Task: estimate the HSE06 result for InAu4 (#74).
Answer: calculated band gap E_g 0.00 eV